Mg3WO6 (space group #146), ion: Cu, by: interstitial, directions: 1 / HSE06 (on a learned potential's structures, which DFT didn't relax again where its forces were small, with any size correction from that potential's own relaxations, and in HSE06's lattice) / lowest barrier to long-range interstitial Cu migration with the HSE06 hybrid functional: 1.61 eV
ScBO3 (space group Cmcm) / a search for hops corrected in HSE06 (with a learned potential, which alone relaxed some or all structures) / lowest barrier to long-range interstitial Cu migration with the HSE06 hybrid functional: 1.63 eV
MgSc2Si2O8 (space group #14), ion: Cu, by: interstitial, directions: 1 / a search for hops corrected in HSE06 (with a learned potential, which alone relaxed some or all structures) / lowest barrier to long-range interstitial Cu migration with the HSE06 hybrid functional: 2.67 eV
WSiO5 (space group #85), ion: Cu, by: interstitial, directions: 1 / a search for hops corrected in HSE06 (with a learned potential, which alone relaxed some or all structures) / lowest barrier to long-range interstitial Cu migration with the HSE06 hybrid functional: 0.37 eV
SrO2 (space group #139), ion: Cu, by: interstitial, directions: 1 / HSE06 (on a learned potential's structures, which DFT didn't relax again where its forces were small, with any size correction from that potential's own relaxations, and in HSE06's lattice) (remark: here with no correction for the supercell's size) / lowest barrier to long-range interstitial Cu migration with the HSE06 hybrid functional: 0.03 eV
Ca6SnO8 (space group #194) / HSE06 (on a learned potential's structures, which DFT didn't relax again where its forces were small, with any size correction from that potential's own relaxations, and in HSE06's lattice) / lowest barrier to long-range interstitial Cu migration with the HSE06 hybrid functional: 3.25 eV
ScAlV2O6 (space group R3), ion: Cu, by: interstitial, directions: 1 / HSE06 (on a learned potential's structures, which DFT didn't relax again where its forces were small, with any size correction from that potential's own relaxations, and in HSE06's lattice) / lowest barrier to long-range interstitial Cu migration with the HSE06 hybrid functional: 0.98 eV
pyrochlore Lu2Mn2O7, ion: Cu, by: interstitial, directions: 1 / a search for hops corrected in HSE06 (with a learned potential, which alone relaxed some or all structures) / lowest barrier to long-range interstitial Cu migration with the HSE06 hybrid functional: 1.97 eV
HfTi2O6 (space group I41/amd) / HSE06 (on a learned potential's structures, which DFT didn't relax again where its forces were small, with any size correction from that potential's own relaxations, and in HSE06's lattice) / lowest barrier to long-range interstitial Cu migration with the HSE06 hybrid functional: 0.58 eV
Zn2Ni11O13 (space group #71) / a search for hops corrected in HSE06 (with a learned potential, which alone relaxed some or all structures) / lowest barrier to long-range interstitial Cu migration with the HSE06 hybrid functional: 0.49 eV
cubic pyrochlore Sc2Ge2O7, ion: Cu, by: interstitial, directions: 1 / a search for hops corrected in HSE06 (with a learned potential, which alone relaxed some or all structures) / lowest barrier to long-range interstitial Cu migration with the HSE06 hybrid functional: 1.90 eV
AcBiAl2O6 (space group #44) / HSE06 (on a learned potential's structures, which DFT didn't relax again where its forces were small, with any size correction from that potential's own relaxations, and in HSE06's lattice) (remark: here with no correction for the supercell's size) / lowest barrier to long-range interstitial Cu migration with the HSE06 hybrid functional: 2.57 eV
Sc4Hf3O12 (space group R-3), ion: Cu, by: interstitial, directions: 1 / HSE06 (on a learned potential's structures, which DFT didn't relax again where its forces were small, with any size correction from that potential's own relaxations, and in HSE06's lattice) / lowest barrier to long-range interstitial Cu migration with the HSE06 hybrid functional: 0.68 eV
Lu2Mg3O6 (space group #36) / a search for hops corrected in HSE06 (with a learned potential, which alone relaxed some or all structures) / lowest barrier to long-range interstitial Cu migration with the HSE06 hybrid functional: 1.66 eV
Cd3BeO4 (space group Pmn21) / HSE06 (on a learned potential's structures, which DFT didn't relax again where its forces were small, with any size correction from that potential's own relaxations, and in HSE06's lattice) / lowest barrier to long-range interstitial Cu migration with the HSE06 hybrid functional: 0.72 eV
Cd2Nb2O7 (space group #122), ion: Cu, by: interstitial, directions: 1 / a search for hops corrected in HSE06 (with a learned potential, which alone relaxed some or all structures) (remark: here with no correction for the supercell's size) / lowest barrier to long-range interstitial Cu migration with the HSE06 hybrid functional: 1.64 eV
Ba3Ir2O9 (space group P-3m1), ion: Cu, by: interstitial, directions: 1 / a search for hops corrected in HSE06 (with a learned potential, which alone relaxed some or all structures) / lowest barrier to long-range interstitial Cu migration with the HSE06 hybrid functional: 1.88 eV
Mg2Sc2Ti2O9 (space group #165), ion: Cu, by: interstitial, directions: 1 / HSE06 (on a learned potential's structures, which DFT didn't relax again where its forces were small, with any size correction from that potential's own relaxations, and in HSE06's lattice) / lowest barrier to long-range interstitial Cu migration with the HSE06 hybrid functional: 1.23 eV
olivine-type LiScSiO4, ion: Cu, by: interstitial, directions: 1 / HSE06 (on a learned potential's structures, which DFT didn't relax again where its forces were small, with any size correction from that potential's own relaxations, and in HSE06's lattice) / lowest barrier to long-range interstitial Cu migration with the HSE06 hybrid functional: 1.40 eV
alpha-SrTa2O6 / HSE06 (on a learned potential's structures, which DFT didn't relax again where its forces were small, with any size correction from that potential's own relaxations, and in HSE06's lattice) / lowest barrier to long-range interstitial Cu migration with the HSE06 hybrid functional: 0.73 eV
MgBeSnO4 (space group #62), ion: Cu, by: interstitial, directions: 1 / HSE06 (on a learned potential's structures, which DFT didn't relax again where its forces were small, with any size correction from that potential's own relaxations, and in HSE06's lattice) / lowest barrier to long-range interstitial Cu migration with the HSE06 hybrid functional: 0.97 eV
Ca9Y2O12 (space group #12), ion: Cu, by: interstitial, directions: 1 / HSE06 (on a learned potential's structures, which DFT didn't relax again where its forces were small, with any size correction from that potential's own relaxations, and in HSE06's lattice) / lowest barrier to long-range interstitial Cu migration with the HSE06 hybrid functional: 4.48 eV
MgNiPt3O8 (space group #166), ion: Cu, by: interstitial, directions: 1 / a search for hops corrected in HSE06 (with a learned potential, which alone relaxed some or all structures) / lowest barrier to long-range interstitial Cu migration with the HSE06 hybrid functional: 1.45 eV
GdInO3 (space group #185) / a search for hops corrected in HSE06 (with a learned potential, which alone relaxed some or all structures) / lowest barrier to long-range interstitial Cu migration with the HSE06 hybrid functional: 0.58 eV
BeB2O4 (space group #7), ion: Cu, by: interstitial, directions: 1 / HSE06 (on a learned potential's structures, which DFT didn't relax again where its forces were small, with any size correction from that potential's own relaxations, and in HSE06's lattice) / lowest barrier to long-range interstitial Cu migration with the HSE06 hybrid functional: 3.93 eV
Mg3V2O8 (space group Cmce), ion: Cu, by: interstitial, directions: 1 / HSE06 (on a learned potential's structures, which DFT didn't relax again where its forces were small, with any size correction from that potential's own relaxations, and in HSE06's lattice) / lowest barrier to long-range interstitial Cu migration with the HSE06 hybrid functional: 0.79 eV
ZnAl2O4 spinel (space group #227), ion: Cu, by: interstitial, directions: 1 / HSE06 (on a learned potential's structures, which DFT didn't relax again where its forces were small, with any size correction from that potential's own relaxations, and in HSE06's lattice) / lowest barrier to long-range interstitial Cu migration with the HSE06 hybrid functional: 0.14 eV
Al2HfO5 (space group #63), ion: Cu, by: interstitial, directions: 1 / HSE06 (on a learned potential's structures, which DFT didn't relax again where its forces were small, with any size correction from that potential's own relaxations, and in HSE06's lattice) (remark: here with no correction for the supercell's size) / lowest barrier to long-range interstitial Cu migration with the HSE06 hybrid functional: 0.78 eV
beta-Al2TiO5 (space group Cmcm), ion: Cu, by: interstitial, directions: 1 / a search for hops corrected in HSE06 (with a learned potential, which alone relaxed some or all structures) / lowest barrier to long-range interstitial Cu migration with the HSE06 hybrid functional: 1.12 eV
vaterite LuBO3 (space group C2/c), ion: Cu, by: interstitial, directions: 1 / a search for hops corrected in HSE06 (with a learned potential, which alone relaxed some or all structures) / lowest barrier to long-range interstitial Cu migration with the HSE06 hybrid functional: 1.61 eV
Li7NbO6 (space group #146) / HSE06 (on a learned potential's structures, which DFT didn't relax again where its forces were small, with any size correction from that potential's own relaxations, and in HSE06's lattice) (remark: here with no correction for the supercell's size) / lowest barrier to long-range interstitial Cu migration with the HSE06 hybrid functional: 0.9 eV
Ni7Sc2O10 (space group P-1), ion: Cu, by: interstitial, directions: 1 / a search for hops corrected in HSE06 (with a learned potential, which alone relaxed some or all structures) / lowest barrier to long-range interstitial Cu migration with the HSE06 hybrid functional: 4.17 eV